Calculations on CdZn4SeTe4 (R3m) (-2.4% biaxial strain in the (10-10) plane) with Stillinger-Weber (force field) yield an energy relative to the unstrained cell of 9.308 meV/atom and a mean in-plane stress, positive in tension of -2.300 GPa.
With PET-OMat-S (machine-learned potential), we obtain for Y4Au3Li (P4/mmm) (+2.4% biaxial strain in the (001) plane) an energy relative to the unstrained cell of 7.440 meV/atom and a mean in-plane stress, positive in tension of 2.150 GPa.
With r2SCAN, we obtain for ordered Mg<sub>0.5</sub>Cd<sub>0.5</sub>Se (P-4m2, No. 115) (+1.5% biaxial strain in (100), no Poisson relaxation) an energy relative to the unstrained cell of 4.302 meV/atom and a mean in-plane stress, positive in tension of 1.617 GPa.
Calculations on beta-HgS ([110], [001] shear strain component = +1.2%) with PET-OMAD-S (machine-learned potential) yield an energy relative to the unstrained cell of 0.285 meV/atom and a shear stress of 0.286 GPa.
With LDA, we obtain for delafossite AgInO<sub>2</sub> (R-3m, No. 166) (+2% strain along the [11-20] axis, no transverse cell relaxation) an energy relative to the unstrained cell of 3.091 meV/atom and a uniaxial stress, positive in tension of 3.384 GPa.
Calculations on MgAl<sub>2</sub>O<sub>4</sub> spinel ([110] axis strained uniaxially by +1%) with PBEsol yield an energy relative to the unstrained cell of 0.761 meV/atom and a uniaxial stress, positive in tension of 2.553 GPa.
Calculations on MgCN<sub>2</sub> (R-3m, No. 166) (+2% biaxial strain in (11-20), no Poisson relaxation) with r2SCAN yield an energy relative to the unstrained cell of 8.280 meV/atom and a mean in-plane stress, positive in tension of 6.263 GPa.
Calculations on monoclinic AgCNS ([010], [100] shear strain component = +1.5%) with PET-OMat-S (machine-learned potential) yield an energy relative to the unstrained cell of 0.061 meV/atom and a shear stress of 0.075 GPa.
With PET-OMat-S (machine-learned potential), we obtain for rhombohedral KNbO<sub>3</sub> (+2% biaxial strain in (11-20), no Poisson relaxation) an energy relative to the unstrained cell of 6.985 meV/atom and a mean in-plane stress, positive in tension of 3.814 GPa.
Calculations on Si (C2/m, No. 12) ((001)-plane biaxial strain: +4.5%) with PBEsol yield an energy relative to the unstrained cell of 38.37 meV/atom and a mean in-plane stress, positive in tension of 6.252 GPa.
Calculations on ordered InAs<sub>0.8</sub>Sb<sub>0.2</sub> (I-4m2, No. 119) ([001] axis strained uniaxially by +1.6%) with WC yield an energy relative to the unstrained cell of 1.086 meV/atom and a uniaxial stress, positive in tension of 0.740 GPa.
Calculations on CaCdAsH (P63mc) (+1.5% uniaxial strain along [11-20]) with r²SCAN+D3(BJ) yield an energy relative to the unstrained cell of 1.199 meV/atom and a uniaxial stress, positive in tension of 1.292 GPa.
Calculations on BaAg<sub>2</sub>Br<sub>8</sub> (I422, No. 97) ([110] axis strained uniaxially by +2%) with PET-MAD-S 1.6 (machine-learned potential) (remark: doubtful: it relaxed to a cell whose proportions differ from the given one's by over 8%) yield an energy relative to the unstrained cell of 0.736 meV/atom and a uniaxial stress, positive in tension of 0.354 GPa.
Calculations on Rh2O3(II)-type In<sub>2</sub>O<sub>3</sub> ((010)-plane biaxial strain: -3%) with PBEsol yield an energy relative to the unstrained cell of 20.79 meV/atom and a mean in-plane stress, positive in tension of -9.325 GPa.
With Tersoff (force field), we obtain for SiGe (P3m1) (+1.5% biaxial strain in the (0001) plane) an energy relative to the unstrained cell of 5.855 meV/atom and a mean in-plane stress, positive in tension of 2.875 GPa.
Calculations on Zn3CdO2S2 (C2) (+3% biaxial strain in the (001) plane) with PET-OMAD-S+D3(BJ) (machine-learned potential) yield an energy relative to the unstrained cell of 8.761 meV/atom and a mean in-plane stress, positive in tension of 2.956 GPa.
With SevenNet-0 (machine-learned potential), we obtain for moissanite-6H (SiC) ((11-20)-plane biaxial strain: +2%) an energy relative to the unstrained cell of 10.90 meV/atom and a mean in-plane stress, positive in tension of 8.205 GPa.
Calculations on AgHg<sub>2</sub>GaTe<sub>4</sub> (I-42m, No. 121) ((001)-plane biaxial strain: -2.4%) with PBEsol+D3 yield an energy relative to the unstrained cell of 5.135 meV/atom and a mean in-plane stress, positive in tension of -1.091 GPa.
Calculations on Cd<sub>4</sub>SnSe<sub>5</sub> (I4/mmm, No. 139) ([110] axis strained uniaxially by +1%) with PET-MAD-S 1.6 (machine-learned potential) yield an energy relative to the unstrained cell of 0.585 meV/atom and a uniaxial stress, positive in tension of 0.814 GPa.
Calculations on HfRuIrAl (F-43m, No. 216) (+2% strain along the [111] axis, no transverse cell relaxation) with r2SCAN yield an energy relative to the unstrained cell of 7.102 meV/atom and a uniaxial stress, positive in tension of 7.469 GPa.
With PET-OMAD-S (machine-learned potential), we obtain for Pb<sub>5</sub>SnS<sub>2</sub>Te<sub>4</sub> (Pm, No. 6) ((100)-plane biaxial strain: -1.2%) an energy relative to the unstrained cell of 1.378 meV/atom and a mean in-plane stress, positive in tension of -0.601 GPa.
Calculations on AlGaTe<sub>3</sub> (Cc, No. 9) ((100)-plane biaxial strain: +1%) with LDA yield an energy relative to the unstrained cell of 1.148 meV/atom and a mean in-plane stress, positive in tension of 0.675 GPa.
With LDA, we obtain for Ge<sub>2</sub>N<sub>2</sub>O (Cmc2<sub>1</sub>, No. 36) ([010] axis strained uniaxially by -2%) an energy relative to the unstrained cell of 2.504 meV/atom and a uniaxial stress, positive in tension of -2.712 GPa.
Calculations on delafossite YCuO<sub>2</sub> (R-3m, No. 166) ([11-20] axis strained uniaxially by +2%) with optB88-vdW yield an energy relative to the unstrained cell of 2.573 meV/atom and a uniaxial stress, positive in tension of 2.823 GPa.
With PBEsol, we obtain for MgCd3Hg2S6 (P3m1) (+1.6% uniaxial strain along [11-20], other dimensions held) an energy relative to the unstrained cell of 1.632 meV/atom and a uniaxial stress, positive in tension of 1.323 GPa.
Calculations on ordered Ge<sub>0.25</sub>Si<sub>0.75</sub> (R-3, No. 148) ((0001)-plane biaxial strain: -0.5%) with Tersoff (force field) yield an energy relative to the unstrained cell of 0.474 meV/atom and a mean in-plane stress, positive in tension of -0.780 GPa.
With rVV10, we obtain for alpha-Bi<sub>2</sub>SeO<sub>5</sub> (Aem2, No. 39) ((100)-plane biaxial strain: -0.8%) an energy relative to the unstrained cell of 0.723 meV/atom and a mean in-plane stress, positive in tension of -0.889 GPa.
Calculations on B<sub>2</sub>NP (P-4m2, No. 115) (+2% biaxial strain in (001), no Poisson relaxation) with PET-OMat-S (machine-learned potential) yield an energy relative to the unstrained cell of 11.52 meV/atom and a mean in-plane stress, positive in tension of 10.12 GPa.
With PBEsol, we obtain for InAl<sub>2</sub>P<sub>3</sub> (Imm2, No. 44) ((001)-plane biaxial strain: +2.4%) an energy relative to the unstrained cell of 8.386 meV/atom and a mean in-plane stress, positive in tension of 2.527 GPa.
Calculations on BSe (R-3m) (-2% biaxial strain in the (0001) plane) with rev-vdW-DF2 yield an energy relative to the unstrained cell of 11.66 meV/atom and a mean in-plane stress, positive in tension of -5.898 GPa.
With PET-OMat-S (machine-learned potential), we obtain for D019 Fe<sub>3</sub>Ga (P6<sub>3</sub>/mmc, No. 194) ([0001] axis strained uniaxially by +1.6%) an energy relative to the unstrained cell of 2.109 meV/atom and a uniaxial stress, positive in tension of 3.505 GPa.
With LDA, we obtain for zinc-blende InP (F-43m) (-2.25% biaxial strain in the (110) plane, other dimensions held) an energy relative to the unstrained cell of 13.64 meV/atom and a mean in-plane stress, positive in tension of -4.068 GPa.